Compound  Symmetry  Theory  ε∞ (isotropic average)  Orientationally averaged refractive index in the long-wavelength limit
Bi2Te2O7  C2/m  DFT-PBEsol  5.548  2.355